With hybrid DFT (HSE06), we obtain for Mg2Zr2Zn (I4/mmm, #139) a wavenumber of the lowest-lying optical phonon at the Brillouin zone centre (negative if imaginary) of 80.09 cm-1.

Calculations on YSc2InN4 (P4/mmm, #123) (biaxially strained by +2% in the (001) plane, cell otherwise fixed) with MACE-MPA-0 (machine-learned potential) (remark: without LO-TO splitting) yield a highest phonon wavenumber at q = 0 (without LO–TO splitting) of 478 cm-1.

With hybrid DFT (HSE06), we obtain for Na2Li3InO4 (C2, #5) a volume of 12.3 Å^3/atom.

Calculations on CuAgCdSiSe2Te2 (P1) with DFT-PBEsol (remark: doubtful: the gap is so narrow that the bands may be inverted) yield an electron effective mass m* of 0.05 m_0.

With DFT (r2SCAN), we obtain for CaZn2GaSi (I-4m2, #119) (lattice parameters set to CaZn2AlSi values) a ρλ figure of merit for c-axis transport of 122.0 10⁻¹⁶ Ω m².

Calculations on Ga4P2AsSb (P3m1, #156) with CAM-B3LYP yield a calculated minimum direct band gap of 2.805 eV.

With hybrid DFT (HSE06), we obtain for MgRuIrSn (F-43m, #216) a wavenumber of the lowest-lying optical phonon at the Brillouin zone centre (negative if imaginary) of 163.9 cm-1.

Calculations on In2SnGeAs2 (P1, #1) with DFT (r2SCAN) yield a ΔHf of 0.02 eV atom⁻¹.